DFT results

NiCO3 (R-3c), +3% shear strain between [11-20] and [1-100] by MACE-MPA-0 (machine-learned potential) → energy relative to the unstrained cell 2.260 meV/atom, shear stress 2.643 GPa
Ta4W4SiCN4 (C222, orthorhombic) by WC → density of states within about 0.4 eV of the Fermi level 0.448 states/eV per atom
ZrTa2 (I4/mmm, tetragonal), -3% uniaxial strain along [001] by PET-MAD-S 1.6 (machine-learned potential) (remark: without LO-TO splitting) → highest zone-center phonon 148 cm-1
Ti2GeO (Cmmm, orthorhombic) by MACE-MPA-0 (machine-learned potential) (remark: doubtful: it relaxed to a cell whose proportions differ from the given one's by over 8%) → formation energy -1.2 eV/atom
Mg2WB6 (P6/mmm, hexagonal) by DFT-PBEsol → lattice constant a 3.012 Å, lattice constant c 10.48 Å, density 5.995 g/cm³, mean distance to the nearest neighbour 1.970 Å, shortest distance from Mg to its first shell of neighbours 2.439 Å, longest distance from Mg to its first shell of neighbours 2.543 Å
α-CsCl (Pm-3m, cubic) by vdW-DF-C09 → calculated smallest direct gap 5.408 eV [expt.: band gap 8.3 eV]
cubic KTaO3 by optB88-vdW → electron effective mass 0.41 m_e [expt.: electron mass 0.8 m_e (perovskite, density-of-states, Seebeck coefficient)]
ordered AlSe0.75S0.25 (P3m1, trigonal) by PET-MAD-S 1.6+D3(BJ) (machine-learned potential) → formation energy -0.9 eV/atom
ScIn2AlO6 (R3), +3% uniaxial strain along [1-100] by SevenNet-l3i5+D3(BJ) (machine-learned potential) → volume 11 Å³/atom
Co (Fd-3m) by EAM (force field) → elastic Debye temperature 442.3 K [expt.: Co (P63/mmc): Debye temperature 443 K (calorimetric, low-temperature limit)]
NiMn (R-3m, rhombohedral) by DFT-PBE → density of states within about 0.2 eV of the Fermi level 1.734 states/eV per atom, mean Fermi velocity 2.679 10⁵ m/s, spin polarisation near the Fermi level 2.62 %
scheelite-type HfGeO4 by GLLB-SC → electron effective mass 0.48 m_e